Computed values

We ran DFT (r2SCAN) on tetragonal Ti6CuGa (P-4m2) (remark: the magnetic order is undecided) and found that its maximum local moment m_max is 0.66 Bohr magnetons, its magnetic polarization J is 0.01 T and its absolute DOS spin polarization at E_F is 4 %. We ran DFT (r2SCAN) on tetragonal Mn2Be (I4/mcm) and found that its maximum local moment m_max is 3.15 Bohr magnetons, its magnetic polarization J is 0.00 T, its absolute DOS spin polarization at E_F is 0.00 % and its E(lowest non-FM order) − E(FM) is -240.9 meV per magnetic atom. When orthorhombic W4CrFePtCu (Pbcm) is calculated with DFT (r2SCAN), the maximum local moment m_max is 3.08 Bohr magnetons, the magnetic polarization J is 0.08 T and the absolute DOS spin polarization at E_F is 5 %. When monoclinic Li5Ni2Sc2RuO10 (C2) is calculated with r²SCAN+U, the maximum local moment m_max is 1.67 Bohr magnetons, the magnetic polarization J is 0.00 T and the E(lowest non-FM order) − E(FM) is -44.2 meV per magnetic atom. When monoclinic Cu3SiO5 (C2) is calculated with DFT (r2SCAN), the maximum local moment m_max is 0.61 Bohr magnetons, the magnetic polarization J is 0.00 T and the E(lowest non-FM order) − E(FM) is -56 meV per magnetic atom. When tetragonal CrNi2Ir (P42/mmc) is calculated with DFT (r2SCAN), the maximum local moment m_max is 2.42 Bohr magnetons, the magnetic polarization J is 0.00 T, the absolute DOS spin polarization at E_F is 0.00 % and the E(lowest non-FM order) − E(FM) is -7 meV per magnetic atom. When orthorhombic Ba2MnF7 (Immm) is calculated with r²SCAN+U, the maximum local moment m_max is 3.29 Bohr magnetons, the magnetic polarization J is 0.00 T and the E(lowest non-FM order) − E(FM) is -33 meV per magnetic atom. We ran r²SCAN+rVV10 on RhVS4 (P2/m) (remark: the magnetic order is undecided) and found that its maximum local moment m_max is 1.25 Bohr magnetons, its magnetic polarization J is 0.12 T, its absolute DOS spin polarization at E_F is 77 % and its E(lowest non-FM order) − E(FM) is 0.0 meV per magnetic atom. We ran DFT (r2SCAN) on orthorhombic Gd2Zn2O5 (C2221) and found that its maximum local moment m_max is 6.86 Bohr magnetons, its magnetic polarization J is 0.00 T and its E(lowest non-FM order) − E(FM) is -2 meV per magnetic atom. When trigonal BaRu2O5 (P-3m1) is calculated with DFT (r2SCAN) (remark: the magnetic order is undecided), the maximum local moment m_max is 1.20 Bohr magnetons, the magnetic polarization J is 0.00 T, the absolute DOS spin polarization at E_F is 0.00 % and the E(lowest non-FM order) − E(FM) is -4 meV per magnetic atom. We ran DFT (r2SCAN) on orthorhombic NaTi(CN2)2 (Pbcn) and found that its maximum local moment m_max is 0.68 Bohr magnetons, its magnetic polarization J is 0.12 T and its E(lowest non-FM order) − E(FM) is 9 meV per magnetic atom. When triclinic CuMoF5 (P-1) is calculated with r²SCAN+U, the maximum local moment m_max is 1.71 Bohr magnetons and the magnetic polarization J is 0.25 T. We ran r²SCAN+rVV10 on MnCuZnP2 (P3m1) and found that its maximum local moment m_max is 4.00 Bohr magnetons, its magnetic polarization J is 0.63 T, its absolute DOS spin polarization at E_F is 70 % and its E(lowest non-FM order) − E(FM) is 44 meV per magnetic atom. When monoclinic BaNi2SiO6 (P21/m) is calculated with r²SCAN+U (remark: the magnetic order is undecided), the maximum local moment m_max is 1.63 Bohr magnetons, the magnetic polarization J is 0.09 T and the E(lowest non-FM order) − E(FM) is -46 meV per magnetic atom. When monoclinic Cu2RuO5 (P2/m) is calculated with hybrid DFT (HSE06) (remark: the magnetic order is undecided), the maximum local moment m_max is 0.83 Bohr magnetons and the magnetic polarization J is 0.14 T. When hexagonal CaFeSi (P-6m2) is calculated with DFT (r2SCAN), the maximum local moment m_max is 2.71 Bohr magnetons, the magnetic polarization J is 0.00 T and the E(lowest non-FM order) − E(FM) is -104 meV per magnetic atom.